Calculated properties

type-B CoSi2 contact on Si(111), CoSi2(111)∥Si(111), with Al dopant atoms on interfacial Si sites, 1.95×10¹⁴ per cm² / r²SCAN (remark: an idealized interface; this method failed its lab check) / change in the conduction-band Schottky barrier with dopant segregation (doped − undoped): 0.01 eV
Ag (001)–B-terminated ScB2 (0001) interface / r²SCAN+rVV10 / ideal work of separation (W_sep): 2.99 J/m² / work of adhesion Wad (at most 2γ_metal): 2.59 J/m² / wetting angle θ: 0 deg / interface spacing: 1.99 Å
Au(001) on Ta2O5(100) (B-type pentoxide structure) / r²SCAN+rVV10 with HSE06 band edges / ΦBn: 0.70 eV; vs measured: Au on Ta2O5: Schottky barrier for electrons = 1.6 eV (film, top electrode)
GaAs0.1875Sb0.8125/In0.5625Al0.4375As on InP(001) / HSE06 + SOC / electron barrier from the first layer into the second layer: -0.268 eV / hole barrier from the first layer into the second layer: 0.932 eV / theoretical Eg(first layer): 0.630 eV / theoretical Eg(second layer): 1.293 eV
trigonal Ta2C (0001)/ε-GaSe (0001) stack / r²SCAN+rVV10 (remark: this method failed a lab check: work of separation) / separation work: 1.79 J/m²
cubic Cu3VS4 (110) on top of tetragonal InGaSb2 (100) [zincblende (110)] / r²SCAN+rVV10 with HSE06 band edges / hole barrier from the film into the substrate: -1.01 eV / electron barrier from the substrate into the film: 0.88 eV
FeCo2Al/AlN (000-1) stack / r²SCAN / interface energy E_int: 3.07 J/m²
NiSi0.5Ge0.5(10-1)/Si0.5Ge0.5(111) contact / r²SCAN (remark: an idealized interface; this method failed its lab check) / n-type SBH: 0.35 eV / φB,p: 0.25 eV
cubic La2Hf2O7 (110)/face-centered cubic Pd (110) stack / r²SCAN+rVV10 (remark: this method missed its lab check) / out-of-plane electronic dielectric constant of the film: 4.33
MgCu2-type ZrW2 (110)/cubic GaP (110) stack / r²SCAN+rVV10 with HSE06 band edges (remark: this method failed a lab check: a barrier's change between two metals on one substrate) / ΦBn: 1.58 eV / ΦBp: 0.63 eV
rock-salt NbN (100)/tetragonal AlInP2 (100) [zincblende (110)] stack / r²SCAN+rVV10 / minimum distance across the interface d_min: 1.89 Å / interface dipole: -1.48 eV
ZrGe2/ZnO (0001) stack / r²SCAN with HSE06 band edges (remark: this method failed its lab check) / ΦBn: -1.05 eV / ΦBp: 3.55 eV
N in place of Ge or Si at the interface of Si0.5Ge0.5 on Si(111), 1.95×10¹⁴ per cm² / r²SCAN (remark: another sort of site lies lower; the alloy is an ordered stand-in) / relative energy of an interstitial in bulk silicon (main interface site as zero): 0.25 eV / ΔE vs. main interface site (Si site, Si interior): 0.17 eV / substitutional dopant energy in the sixth silicon atomic layer from the interface, referenced to the primary interface site: 0.17 eV / solute energy relative to the main interface site (Si site, third atomic layer on the Si side): 0.13 eV / energy difference ΔE (substitutional site in the 2nd Si atomic plane minus main interfacial site): 0.06 eV / substitutional impurity energy in the first atomic plane of silicon, referenced to the principal interfacial site: 0.17 eV
Si in place of Ga at the interface of Pt(001) on GaN(0001), 0.71×10¹⁴ per cm² / r²SCAN (remark: a nearly equal site gives another shift; an idealized interface; this method failed its lab check on Si and Ge) / change in the conduction-band Schottky barrier with dopant segregation (doped − undoped): -0.35 eV
Ta2Si/GaN (000-1) stack / r²SCAN with HSE06 band edges (remark: this method failed its lab check) / ΦBn: 0.12 eV / ΦBp: 3.03 eV
interface of InGaSb (37.5% In) with InGaSb (12.5% In) grown on GaSb(001) / HSE06 + SOC / electron barrier from the first layer into the second layer: 0.042 eV / hole barrier from the first layer into the second layer: 0.082 eV / theoretical Eg(first layer): 0.329 eV / theoretical Eg(second layer): 0.453 eV